| Crystal | Symmetry | Method | Formation enthalpy [eV atom⁻¹] |
|---|---|---|---|
| Rb2MnBr4 | I4/mmm | r2SCAN+U+rVV10 | -1.69 |
| trigonal Mg-Ni-Ga-Bi compound MgNi$_2$Ga$_2$Bi | No. 164 | r²SCAN | -0.27 |